Computed values

[r²SCAN] Rb2LaSbS4 (Cm): volume = 29.9 Å³/atom
[r²SCAN] Ba3(ClO4)2Cl4 (Imm2): net moment = 0.00 μB/atom
[r2SCAN+rVV10] ZrH2Si2O5 (C2, #5): net moment = 0.00 μB/atom
[r²SCAN] CsO3 (cesium oxide) (P2_1/m, #11): largest atomic moment = 0.28 μB, magnetisation = 0.00 T, lead of parallel spins over the best other order = -3 meV per magnetic atom
[HSE06] zinc-blende CoO (F-43m, #216): band gap by HSE06 = 2.37 eV
[PBE] CuFeF6 (R32): volume = 13.3 Å³/atom
[HSE06] CoRuCl6 (cobalt ruthenium chloride) (R3, #146): band gap by HSE06 = 1.43 eV
[r²SCAN] Ba2InOsO6 (barium indium osmium oxide) (Fm-3m, #225): volume = 14.0 Å³/atom
[r²SCAN] BaMgTaN3 (Imm2): density = 7.34 g/cm³, cohesive energy = 5.63 eV/atom
[r²SCAN] NaY5S8 (I-4): energy of formation = -2.29 eV/atom
[r²SCAN] KMgNiF7 (potassium magnesium nickel fluoride) (P-1, #2): density = 3.40 g/cm³, energy above competing phases = 59 meV/atom, cohesive energy = 3.98 eV/atom
[r²SCAN] Li5CuO3 (lithium copper oxide) (Cccm, #66): energy of formation = -1.73 eV/atom